First-principles data

| crystal | case | method | remark | result |
|---|---|---|---|---|
| single Si-for-Mo substitution in the uppermost atomic plane of Mo(111) | - | RPBE on rescaled rev-vdW-DF2 geometries | the same calculation in rev-vdW-DF2 missed its lab check on pure metals | E_sub (Si replacing Mo, solid Si and Mo as references) -1.52 eV; energy change on moving the impurity to this site from an equivalent site 5.2 Å below the surface -1.44 eV |
| Hf in place of one Ru atom 2.1 Å below the Ru(0001) surface | - | RPBE on rescaled rev-vdW-DF2 geometries | the same calculation in rev-vdW-DF2 missed its lab check on pure metals | E_sub (Hf replacing Ru, solid Hf and Ru as references) -0.96 eV; energy change on moving the impurity to this site from an equivalent site 4.2 Å below the surface -0.46 eV |
| S substituting for one Al atom in the top layer of Al/Sc-terminated Al3Sc(111) | - | BEEF-vdW on rescaled rev-vdW-DF2 geometries | the same calculation in rev-vdW-DF2 missed its lab check on pure metals; metastable, as the impurity lies lower away from the site | formation energy of substitutional S on the Al site relative to H2S(g) − H2(g) and Al(s) -0.99 eV; energy change on moving the impurity to this site from an equivalent site 4.9 Å below the surface -1.35 eV |
| Cu in place of one Ni atom in the top plane of the ferromagnetic Ni(100) surface | - | r²SCAN+rVV10 on rescaled rev-vdW-DF2 geometries | the same calculation in rev-vdW-DF2 missed its lab check on pure metals | Cu-on-Ni substitutional formation energy E_form with chemical potentials from the elemental solids (Ni ferromagnetic) -0.17 eV; energy change on moving the impurity to this site from an equivalent site 5.2 Å below the surface -0.37 eV |
| Ag_W defect 2.2 Å below the W(110) surface | - | rev-vdW-DF2 | this method missed its lab check on pure metals | E_sub (Ag replacing W, solid Ag and W as references) 2.37 eV; energy change on moving the impurity to this site from an equivalent site 4.4 Å below the surface -0.01 eV |
| single C-for-Ta substitution in the uppermost atomic plane of Ta(110) | C shifts off the site during geometry optimization | BEEF-vdW on rescaled rev-vdW-DF2 geometries | the same calculation in rev-vdW-DF2 missed its lab check on pure metals | formation energy of substitutional C at the Ta site with respect to CH4(g) − 2 H2(g) and Ta(s) 1.44 eV; energy change on moving the impurity to this site from an equivalent site 4.6 Å below the surface -1.66 eV |
| Al/Co-terminated CoAl(110) with one Co atom 2.1 Å below the surface replaced by Hf | - | RPBE on rescaled rev-vdW-DF2 geometries | the same calculation in rev-vdW-DF2 missed its lab check on pure metals | Hf-on-Co substitutional formation energy E_form with chemical potentials from the elemental solids (Co ferromagnetic) 1.12 eV; energy change on moving the impurity to this site from an equivalent site 4.1 Å below the surface -1.32 eV |
| Si/Ti-terminated TiSi(210) with one Si atom 5.0 Å below the surface replaced by O | axes b < c < a | r²SCAN+rVV10 on rescaled rev-vdW-DF2 geometries | the same calculation in rev-vdW-DF2 missed its lab check on pure metals | formation energy of substitutional O on the Si site relative to H2O(g) − H2(g) and Si(s) 0.59 eV |
| substitutional Zr at a top-layer Al site of the Al-terminated RuAl(100) surface | - | r²SCAN+rVV10 on rescaled rev-vdW-DF2 geometries | the same calculation in rev-vdW-DF2 missed its lab check on pure metals | E_sub (Zr replacing Al, solid Zr and Al as references) -0.05 eV; energy change on moving the impurity to this site from an equivalent site 5.8 Å below the surface 0.02 eV |
| Ge substituting for one Co atom at a depth of 0.7 Å in Si-terminated CoSi2(111) | Ge shifts off the site during geometry optimization | r²SCAN+rVV10 on rescaled rev-vdW-DF2 geometries | the same calculation in rev-vdW-DF2 missed its lab check on pure metals; the thin clean slab is slightly more stable with its upper planes slid | Ge-on-Co substitutional formation energy E_form with chemical potentials from the elemental solids (Co ferromagnetic) 0.96 eV; energy change on moving the impurity to this site from an equivalent site 3.8 Å below the surface -1.23 eV |
| substitutional Mg on the Ru site in amorphous Ru37Ta37N26 | site-averaged | PBEsol on r²SCAN geometries | not checked against measurements; a learned potential made the glass; only 2 sites gave a value | ΔE_sub, reference: bulk Mg, bulk Ru 0.49 eV |
| substitutional Si at a top-layer Al site of the Al-terminated Al3Ti(110) surface | - | rev-vdW-DF2 | this method missed its lab check on pure metals | E_sub (Si replacing Al, solid Si and Al as references) -0.28 eV; energy change on moving the impurity to this site from an equivalent site 5.4 Å below the surface -0.08 eV |
| B_Ti defect 4.5 Å below the Ti(0001) surface | - | r²SCAN+rVV10 on rescaled rev-vdW-DF2 geometries | the same calculation in rev-vdW-DF2 missed its lab check on pure metals; magnetic, but relaxed without spin | substitutional incorporation energy (B source: gaseous BH3 minus 3/2 H2, Ti sink: crystalline Ti) -0.54 eV |
| Ge in place of one Cu atom 3.7 Å below the Cu(110) surface | - | BEEF-vdW on rescaled rev-vdW-DF2 geometries | the same calculation in rev-vdW-DF2 missed its lab check on pure metals | E_sub (Ge replacing Cu, solid Ge and Cu as references) 0.09 eV |
| Si in place of one Ir atom 2.3 Å below the Al/Ir-terminated IrAl(110) surface | - | RPBE on rescaled rev-vdW-DF2 geometries | the same calculation in rev-vdW-DF2 missed its lab check on pure metals; metastable, as a structure with a displaced host atom lies lower | E_sub (Si replacing Ir, solid Si and Ir as references) 1.97 eV; energy change on moving the impurity to this site from an equivalent site 4.4 Å below the surface -0.94 eV |
| W in place of one Si atom in the top plane of the Si-terminated C54-TiSi2(111) surface | axes a < b < c | rev-vdW-DF2 | this method missed its lab check on pure metals; the clean surface is partly reconstructed | E_sub (W replacing Si, solid W and Si as references) 2.56 eV; energy change on moving the impurity to this site from an equivalent site 4.4 Å below the surface 0.62 eV |